First-principles data

We ran optB88-vdW//rev-vdW-DF2 on the reaction Mo((CH3)3CN)2Cl2* → Mo((CH3)3CN)Cl2* + (CH3)3CN* on Mo(110) precovered with 5.7 CH3 per nm² (supercell area of 1.75 nm²) (remark: the same calculation in rev-vdW-DF2 missed its lab check on clean surfaces' barriers; a ligand has nearly left the adsorbed molecule; the barrier may be too high, as the path starts above the reactants' lowest state) and found that its Ea from the adsorbed reactant is 0.93 eV. When the reaction Ru(Me-amd)2(CO)2* → Ru(CH3NC(CH3)NCH2)(Me-amd)(CO)2* + H* on Ru(10-15) precovered with 11.8 H per nm² (1.69 nm² cell, Me-amd: N,N'-dimethylacetamidinate) is calculated with r2SCAN+rVV10//rev-vdW-DF2 (remark: the same calculation in rev-vdW-DF2 missed its lab check on clean surfaces' barriers; an adsorbed state may be short-lived), the Ea from the adsorbed reactant is 1.03 eV. We ran rev-vdW-DF2 on the reaction Rh(EtCp)(cod)* → Rh(cyclo[CH2CH2CHCHCH2CHCHCH])(EtCp)* + H* on Rh(211) precovered with 7.9 O per nm² (1.78 nm² cell, cod: 1,5-cyclooctadiene) (remark: this method missed its lab check on clean surfaces' barriers; the layer rearranges into a higher form than its reference, and a lower one may exist) and found that its Ea from the adsorbed reactant is 1.16 eV and its apparent activation energy relative to the gas-phase reactant is -0.39 eV. We ran r2SCAN+rVV10//rev-vdW-DF2 on the reaction Ir(MeCp)(chd)* → Ir(cyclo[CH2CHCHCHCHCH])(MeCp)* + H* on Ir(211) precovered with 7.7 CO per nm² (1.82 nm² cell, chd: 1,3-cyclohexadiene) (remark: the same calculation in rev-vdW-DF2 missed its lab check on clean surfaces' barriers; an adsorbate's ring lies on the surface, and has nearly left its metal; the top lies below the separated reactants or products) and found that its Ea from the adsorbed reactant is -0.17 eV.